First-principles data

According to DD-PBE0 on HSE06 geometries, a defect pair of Hf substituting for Si and S substituting for O (Hf_Si–S_O) in quartz (silica) (P3221) (charge -1, spin 1/2, about C1 symmetry, nucleus: Si with 3 O at 1.64 to 1.66 Å and 1 S at 2.06 Å, 3.03 Å from the atom with the most spin) (remark: this charge is never the stable one) has a net spin within the atom's Voronoi cell of 0.198 electrons. According to PBEsol on HSE06 geometries, a defect pair of Al substituting for Hf and Ta substituting for Hf (Al_Hf–Ta_Hf) in HZO (Pc) (polar orthorhombic phase, Hf and Zr in alternate (001) planes, charge -1, spin 1/2, about C1 symmetry, nucleus: Hf with 7 O at 2.04 to 2.26 Å, 3.78 Å from the atom with the most spin) has a net spin within the atom's Voronoi cell of 0.007 electrons. At the PBEsol on HSE06 geometries level, Co substituting for La (Co_La) in hexagonal lanthana (P-3m1) (charge +2, spin 3, about Cs symmetry, nucleus: La with 7 O at 2.32 to 2.77 Å, 3.39 Å from the atom with the most spin) (remark: a lower, rearranged state exists; not a gapped ground state in this method) shows a net spin within the atom's Voronoi cell of 0.006 electrons. At the PBEsol on HSE06 geometries level, Sc substituting for Hf (Sc_Hf) in ferroelectric orthorhombic hafnia (charge 0, spin 1/2, about C1 symmetry, nucleus: Hf with 7 O at 2.03 to 2.25 Å, 2.25 Å from the atom with the most spin) (remark: a lower, rearranged state exists; the electron may be partly the host's own) shows a net spin within the atom's Voronoi cell of -0.009 electrons. At the HSE06 level, a defect pair of C substituting for Al and La substituting for Al (C_Al–La_Al) in alpha-aluminum oxide (R-3c) (charge 0, spin 1/2, about C1 symmetry, nucleus: La with 10 O at 2.11 to 2.97 Å, part of the defect, 3.17 Å from the atom with the most spin) shows a net spin within the atom's Voronoi cell of 0.004 electrons, a d-orbital spin population in the atom's PAW sphere of 0.003 electrons and an atomic f spin population ρf (PAW sphere) of 0.002 electrons. According to HSE06, a defect pair of antisite As on the Ga sublattice and Be substituting for Ga (As_Ga–Be_Ga) in gallium arsenide (charge 0, spin 1/2, about Cs symmetry, nucleus: Ga with 4 As at 2.45 to 2.46 Å, 10.14 Å from the atom with the most spin) has a net spin within the atom's Voronoi cell of 0.010 electrons, a s-orbital spin population in the atom's PAW sphere of 0.004 electrons and an atomic p spin population ρp (PAW sphere) of 0.005 electrons. At the r²SCAN on HSE06 geometries level, In substituting for Sn (In_Sn) in rutile tin dioxide (P42/mnm) (charge 0, spin 1/2, about Cs symmetry, nucleus: Sn with 6 O at 1.99 to 2.15 Å, 2.15 Å from the atom with the most spin) shows a net spin within the atom's Voronoi cell of -0.007 electrons. According to PBEsol on HSE06 geometries, a defect pair of N substituting for O and N substituting for O (N_O–N_O) in anatase (titanium dioxide) (charge +1, spin 1/2, about Cs symmetry, nucleus: Ti with 4 O at 1.88 to 1.93 Å and 2 N at 1.93 to 2.09 Å, 2.09 Å from the atom with the most spin) (remark: this charge is never the stable one) has a net spin within the atom's Voronoi cell of 0.043 electrons. At the PBEsol on HSE06 geometries level, Mn substituting for Si (Mn_Si) in 3C-silicon carbide (F-43m) (3C polytype, charge +1, spin 1, about Td symmetry, nucleus: Si with 4 C at 1.88 to 1.91 Å, 3.1 Å from the atom with the most spin, mean of 12 alike) (remark: may be spin-contaminated) shows a net spin within the atom's Voronoi cell of 0.012 electrons. At the r²SCAN on HSE06 geometries level, Ti on Ga's site next to a vacancy of Ga in β-Ga2O3 (C2/m) (charge +1, spin 1/2, on the Ga site with 4 O at a mean 1.84 Å and the Ga site with 4 O at a mean 1.84 Å, about C2 symmetry, nucleus: Ti with 6 O at 1.86 to 2.05 Å, part of the defect, 3.67 Å from the atom with the most spin) (remark: the ground state is unsure; may be spin-contaminated) shows a net spin within the atom's Voronoi cell of 0.024 electrons. At the PBEsol on HSE06 geometries level, a defect pair of Sc substituting for Al and a N self-interstitial (Sc_Al–N_i) in aluminum nitride (charge +1, spin 1, about Cs symmetry, nucleus: Sc with 6 N at 2.02 to 2.55 Å, part of the defect, 2.14 Å from the atom with the most spin) shows a net spin within the atom's Voronoi cell of 0.078 electrons. According to DD-PBE0 on HSE06 geometries, a defect pair of Al substituting for Zr and an O vacancy defect (Al_Zr–v_O) in monoclinic zirconium dioxide (charge 0, spin 1/2, on the O site with 3 Zr at a mean 2.09 Å, about C1 symmetry, nucleus: Zr with 6 O at 2.04 to 2.26 Å, with the most spin) has a net spin within the atom's Voronoi cell of 0.349 electrons. According to HSE06, Pd on Si's site in zinc-blende SiGe (F-43m) (an ordered alloy, charge -1, spin 1/2, about C1 symmetry, nucleus: Ge with 3 Si at 2.38 to 2.41 Å and 1 Pd at 2.42 Å, 2.42 Å from the atom with the most spin) (remark: not the lowest state that a search found; the ground state is unsure; sensitive to the k-mesh) has a net spin within the atom's Voronoi cell of 0.205 electrons, a s-orbital spin population in the atom's PAW sphere of 0.029 electrons and an atomic p spin population ρp (PAW sphere) of 0.095 electrons. According to HSE06, a defect pair of Fe substituting for Ga and Sn substituting for Ga (Fe_Ga–Sn_Ga) in gallium nitride (charge +1, spin 5/2, about Cs symmetry, nucleus: Ga with 4 N at 1.92 to 1.97 Å, 3.23 Å from the atom with the most spin, mean of 2 alike) has a net spin within the atom's Voronoi cell of 0.010 electrons, a s-orbital spin population in the atom's PAW sphere of 0.002 electrons, an atomic p spin population ρp (PAW sphere) of 0.005 electrons and a d-orbital spin population in the atom's PAW sphere of 0.003 electrons. At the r²SCAN on HSE06 geometries level, a defect pair of Se substituting for P and a P vacancy defect (Se_P–v_P) in indium phosphide (charge +1, spin 1/2, about C1 symmetry, nucleus: In with 3 P at 2.55 to 2.60 Å and 1 In at 3.14 Å, with the most spin) (remark: this charge is never the stable one) shows a net spin within the atom's Voronoi cell of 0.210 electrons. At the PBEsol on HSE06 geometries level, a defect pair of a substitutional Te dopant and interstitial F (Te_Si–F_i) in silicon (charge 0, spin 1/2, about C3v symmetry, nucleus: Si with 1 F at 1.72 Å, 3 Si at 2.36 Å and 1 Te at 2.90 Å, 4.5 Å from the atom with the most spin) (remark: the cell is far too small for this state; sensitive to the k-mesh) shows a net spin within the atom's Voronoi cell of 0.006 electrons. At the PBEsol on HSE06 geometries level, a substitutional Sc dopant (Sc_C) in cubic diamond (carbon) (charge 0, spin 1/2, about Cs symmetry, nucleus: Sc with 12 C at 1.86 to 2.64 Å, part of the defect, 1.86 Å from the atom with the most spin) shows a net spin within the atom's Voronoi cell of 0.149 electrons. At the r²SCAN on HSE06 geometries level, N on O's site next to a vacancy of Y in cubic Y2O3 (Ia-3) (charge -1, spin 1/2, on the Y site with 6 O at a mean 2.28 Å, about C1 symmetry, nucleus: Y with 6 O at 2.22 to 2.37 Å, 3.31 Å from the atom with the most spin) (remark: this charge is never the stable one) shows a net spin within the atom's Voronoi cell of 0.004 electrons. At the r²SCAN on HSE06 geometries level, a substitutional Cd dopant (Cd_Ge) in germanium (at the measured lattice, charge 0, spin 1, about C3v symmetry, nucleus: Ge with 4 Ge at 2.44 to 2.46 Å, 2.44 Å from the atom with the most spin, mean of 6 alike) (remark: probably depends on the cell's size; sensitive to the k-mesh) shows a net spin within the atom's Voronoi cell of 0.032 electrons. According to PBEsol on HSE06 geometries, Cr substituting for Ga (Cr_Ga) in gallium phosphide (charge 0, spin 3/2, about C3v symmetry, nucleus: Ga with 4 P at 2.35 to 2.36 Å, 3.81 Å from the atom with the most spin, mean of 3 alike) has a net spin within the atom's Voronoi cell of 0.009 electrons. At the r²SCAN on HSE06 geometries level, B on Si's site next to Ti on Hf's site in HfSiO4 (I41/amd) (charge 0, spin 1/2, about Cs symmetry, nucleus: Si with 4 O at 1.61 to 1.63 Å, 3.87 Å from the atom with the most spin) (remark: a lower, rearranged state exists) shows a net spin within the atom's Voronoi cell of 0.000 electrons. According to HSE06, As on Ge's site next to Si on Ge's site in rutile GeO2 (P42/mnm) (charge 0, spin 1/2, about C2v symmetry, nucleus: Si with 6 O at 1.78 to 1.86 Å, part of the defect, 2.86 Å from the atom with the most spin) (remark: this charge is never the stable one) has a net spin within the atom's Voronoi cell of 0.005 electrons, a s-orbital spin population in the atom's PAW sphere of 0.002 electrons, an atomic p spin population ρp (PAW sphere) of -0.001 electrons and a d-orbital spin population in the atom's PAW sphere of 0.003 electrons. At the DD-PBE0 on HSE06 geometries level, Y substituting for Zr (Y_Zr) in zircon (ZrSiO4) (charge 0, spin 1/2, about C1 symmetry, nucleus: Si with 4 O at 1.61 to 1.66 Å, 2.93 Å from the atom with the most spin) (remark: the defect's images may have set the spin's place) shows a net spin within the atom's Voronoi cell of -0.004 electrons.